First-principles data

DFT (PBEsol) gives Tl2KVF6 (space group Fm-3m) a cell volume per atom of 17.1 A^3/atom.
MACE-MPA-0 (machine-learned potential) gives Ni3Ag3Sn2 (space group Pmm2) (-1.6% uniaxial strain along [001]) a total energy per atom referenced to zero strain of 0.516 meV atom⁻¹ and a tension-positive uniaxial stress of -0.649 GPa.